DFT results

| Formula | Method | Remark | Adsorption energy relative to the free atom (negative = bound) [eV] |
|---|---|---|---|
| adsorbed Mo monomer on Cu(110) stretched biaxially by 1.5% | PBEsol | the same calculation in r2SCAN+rVV10 missed its lab check on metal adatoms; the adatom is metastable, as it's lower once it enters or rearranges the surface | -3.708 |